First-principles data

Q: What does r²SCAN+rVV10 give for LaTeF (P4/nmm)?
A: The energy above competing phases is 44 meV/atom.

Q: What does r²SCAN+rVV10 give for monoclinic Tl3TmTeSe5 (Cm, no. 8) (remark: 4f moments left out)?
A: The magnetic moment is 0.0 μB per atom.

Q: What does DFT (PBE) give for orthorhombic Nb4NiB4 (Immm, no. 71)?
A: The density is 7.64 g/cm³, the energy above competing phases is 37 meV/atom, the cohesive energy is 7.10 eV/atom and the states at Fermi level is 0.51 per eV per atom.

Task: estimate the r2SCAN meta-GGA result for trigonal CaYSnN3 (P3m1, no. 156).
Answer: formation energy -1.0 eV per atom